Computed values

| formula | case | theory | remark | initial-state zinc 1s core-electron binding energy minus its mean value in the film without defects [eV] | Zn 1s BE shift (initial state only, same atom, defective minus pristine) [eV] |
|---|---|---|---|---|---|
| amorphous In-Zn mixed oxide with a molar In-to-Zn ratio of 1:2 | Zn atom (neighbours O at 1.91, 1.96, 2.01 and 2.01 Å; nearest metal In at 2.86 Å; 2.46 Å from the defect) at interstitial H (charge +1; as a hydroxyl; nearest metals Zn at 2.4 Å, Zn at 2.5 Å, Zn at 2.6 Å, In at 2.7 Å and Zn at 3.0 Å) | r2SCAN meta-GGA | not checked against measurements; a learned potential made the glass; without the cell's charged background, about 0.2 eV higher per unit of positive charge; with the core hole its sign may differ | 0.03 | 0.25 |
| amorphous In-Ga-Zn-O (In:Ga:Zn = 1:3:2) | Zn atom (bonded to 3 O; 3.14 Å from the defect) at an O vacancy holding one H (charge -1; as H on metal; the missing O was bonded to 2 In, 1 Ga and 1 Zn; nearest metals Ga at 2.1 Å, In at 2.2 Å, Zn at 2.2 Å, In at 2.4 Å and Zn at 3.2 Å) | r2SCAN meta-GGA | not checked against measurements; a learned potential made the glass; it may ionize in a larger cell; metals trap two of the electrons, and in HSE06 such forms are almost never as stable as charge +1; without the cell's charged background, about 0.2 eV higher per unit of positive charge; with the core hole its sign may differ | 0.64 | -0.13 |
| amorphous In-Ga-Zn-O (In:Ga:Zn = 1:4:1) | Zn atom (bonded to 4 O; 3.58 Å from the defect) at an O vacancy holding one H (charge +1; as H on metal; the missing O was bonded to 1 In, 1 Ga and 1 Zn; nearest metals Ga at 1.9 Å, In at 2.1 Å, Zn at 2.2 Å, Ga at 3.5 Å and Zn at 3.6 Å) | r2SCAN meta-GGA | not checked against measurements; a learned potential made the glass; without the cell's charged background, about 0.2 eV higher per unit of positive charge; with the core hole its sign may differ | 0.12 | 0.04 |
| amorphous Ga-Zn oxide (Ga:Zn = 1:5) | Zn atom (bonded to 5 O; 3.11 Å from the defect) at interstitial H (charge -1; as H on metal; nearest metals Zn at 1.6 Å, Zn at 1.8 Å, Zn at 3.1 Å, Zn at 3.2 Å and Ga at 3.3 Å) | r2SCAN meta-GGA | not checked against measurements; a learned potential made the glass; usually not the lowest form at this charge; without the cell's charged background, about 0.2 eV higher per unit of positive charge; with the core hole its sign may differ | -0.22 | -0.09 |
| amorphous Ga-Zn oxide (Ga:Zn = 1:2) | Zn atom (neighbours O at 1.90, 1.94 and 2.09 Å; H at 1.68 Å; nearest metal Zn at 3.04 Å; 1.68 Å from the defect) at an O vacancy holding one H (charge +1; as H on metal; the missing O was bonded to 1 Ga and 3 Zn; nearest metals Zn at 1.7 Å, Zn at 2.3 Å, Zn at 2.5 Å, Zn at 2.6 Å and Ga at 3.3 Å) | r2SCAN meta-GGA | not checked against measurements; a learned potential made the glass; includes a lasting rearrangement of the glass; without the cell's charged background, about 0.2 eV higher per unit of positive charge; with the core hole its sign may differ | 0.30 | 0.81 |
| amorphous In-Ga-Zn-O (In:Ga:Zn = 2:1:3) | Zn atom (bonded to 3 O and 1 H; to 4 O without the defect; 1.68 Å from the defect) at an O vacancy holding two H (charge 0; as two H on metals; the missing O was bonded to 1 Ga and 3 Zn; nearest metals Zn at 1.9 Å, Zn at 2.0 Å, Zn at 2.5 Å, Ga at 3.2 Å and Zn at 3.3 Å) | r2SCAN meta-GGA | not checked against measurements; a learned potential made the glass; with the core hole its sign may differ | 0.42 | 0.49 |
| amorphous In-Zn mixed oxide with a molar In-to-Zn ratio of 2:1 | Zn atom (bonded to 5 O; to 4 O without the defect; 3.02 Å from the defect) at interstitial H (charge +1; as a hydroxyl; nearest metals Zn at 2.4 Å, In at 2.6 Å, In at 2.7 Å, In at 2.7 Å and Zn at 3.0 Å) | r2SCAN meta-GGA | not checked against measurements; a learned potential made the glass; includes a lasting rearrangement of the glass; without the cell's charged background, about 0.2 eV higher per unit of positive charge; with the core hole its sign may differ | -0.12 | -0.18 |
| amorphous In-Ga-Zn-O (In:Ga:Zn = 1:3:6) | Zn atom (bonded to 3 O; to 4 O without the defect; 1.97 Å from the defect) at an O vacancy holding one H (charge -1; as H on metal; the missing O was bonded to 1 Ga and 3 Zn; nearest metals Zn at 1.5 Å, Ga at 1.7 Å, Zn at 2.0 Å, Zn at 2.3 Å and Ga at 3.5 Å) | r2SCAN meta-GGA | not checked against measurements; a learned potential made the glass; metals trap two of the electrons, and in HSE06 such forms are almost never as stable as charge +1; without the cell's charged background, about 0.2 eV higher per unit of positive charge; with the core hole its sign may differ | 0.51 | 0.26 |